Calculated properties

- monoclinic Cs₂HfW₃O₁₂ (C2): DFT (r2SCAN) electrons per atom (filled shells, Cs 5p) 6.0, band centre from the valence band top (filled shells, Cs 5p) -6.19 eV, electrons per atom (filled shells, Hf 5d) 1.7, band centre from the valence band top (filled shells, Hf 5d) -2.76 eV, electrons per atom (filled shells, W 5d) 3.1, band centre from the valence band top (filled shells, W 5d) -4.01 eV